r2SCAN ΔSCF on r2SCAN+rVV10 geometries gives a surface Zn atom (bonded to 3 O, and to C of the adsorbate; 1.0 Å below the adsorbate-free surface's top heavy atom) beside reacted AlMe3 (split into C2H6Al (on O) and CH3 (on Zn)) on hydroxylated wurtzite ZnO(0001) with a bridging OH density of 5.6 × 10¹⁴ cm⁻² (adsorbed at a surface density of 0.92 × 10¹⁴ per cm²) (remark: its lab check passed, but had no case like this; the slab has an unscreened polarization field; the slab's own field lowers the top's lines by roughly 0.2 eV against the substrate's; other products may be lower) a core-level Zn 2p3/2 binding-energy shift (relative to the substrate's own line) of -0.31 eV and an initial-state part of the Zn 2p3/2 shift (relative to the substrate's own line) of -0.11 eV.